Calculated properties

Within r2SCAN meta-GGA, Au7 Cu1 (space group Im$\bar{3}$m) is found to have a D(E$_F$) of 0.311 per eV per atom.
Within r2SCAN meta-GGA, B1 Co2 Ni1 O5 (space group P2/m) is found to have a D(E$_F$) of 0.05 per eV per atom.
Bi4 Cs1 Se1 V3 (space group P6/mmm) was studied in r2SCAN meta-GGA, where its D(E$_F$) equals 0.36 per eV per atom.
Cu7 Na2 S8 (space group R$\bar{3}$m) was studied in r2SCAN meta-GGA, where its D(E$_F$) equals 0.412 per eV per atom.
Within r2SCAN meta-GGA, B1 Os2 Si1 (space group Pnma) is found to have a D(E$_F$) of 0.393 per eV per atom.
Within r2SCAN meta-GGA, Li3Pt2Au7 (space group P4/mmm) is found to have a D(E$_F$) of 0.28 per eV per atom.
CsCr2F6 (space group Imma) was studied in r²SCAN+rVV10, where its D(E$_F$) equals 0.324 per eV per atom.
Mn1 O4 V1 (space group Cmmm) was studied in r²SCAN+U, where its D(E$_F$) equals 0.076 per eV per atom.
As2 Co1 K2 (space group Cmcm) was studied in r²SCAN+rVV10, where its D(E$_F$) equals 0.278 per eV per atom.
Mn4 Si1 (space group I4/m) was studied in r2SCAN meta-GGA, where its D(E$_F$) equals 0.482 per eV per atom.
Within DFT (PBE), Ti6BiSb (space group P-4m2) is found to have a D(E$_F$) of 1.92 per eV per atom.
Within r2SCAN meta-GGA, Co1 K1 O3 (space group Pm$\bar{3}$m) is found to have a D(E$_F$) of 0.51 per eV per atom.
Within r2SCAN meta-GGA, P1 S1 U1 (space group P4/nmm) is found to have a D(E$_F$) of 0.457 per eV per atom.
PaGe2Si (space group P4/mmm) was studied in r2SCAN meta-GGA, where its D(E$_F$) equals 0.596 per eV per atom.
Within r2SCAN meta-GGA, orthorhombic LaMnO$_3$ is found to have a D(E$_F$) of 0.10 per eV per atom.
Lu1 Os1 Re2 Si2 (space group Amm2) was studied in DFT (PBEsol), where its D(E$_F$) equals 0.45 per eV per atom.
Cu3 F2 Mn2 O4 (space group C2/m) was studied in r²SCAN+rVV10, where its D(E$_F$) equals 0.187 per eV per atom.
Within r2SCAN meta-GGA, Ag2 Eu1 F6 (space group P321) is found to have a D(E$_F$) of 0.61 per eV per atom.
Au1 La1 Pt1 (space group Pnma) was studied in r²SCAN+rVV10, where its D(E$_F$) equals 0.387 per eV per atom.
Ca1 Fe2 Si2 (space group I4/mmm) was studied in r2SCAN meta-GGA, where its D(E$_F$) equals 0.40 per eV per atom.
Al2 La3 Sm1 (space group Pmc2$_1$) was studied in r2SCAN meta-GGA, where its D(E$_F$) equals 0.912 per eV per atom.
Within r2SCAN meta-GGA, Mn4FeCo2 (space group P4/nmm) is found to have a D(E$_F$) of 0.33 per eV per atom.
hexagonal MnFeP was studied in r2SCAN meta-GGA, where its D(E$_F$) equals 0.262 per eV per atom.